First-principles data

BaHfV2O8 (P-3m1), +2% biaxial strain in the (10-10) plane / BEEF-vdW / calculated band gap: 2.97 eV
PdO2 (P-3m1) / PET-MAD-S 1.6+D3(BJ) (machine-learned potential) (remark: without LO-TO splitting) / top optical phonon: 558 cm-1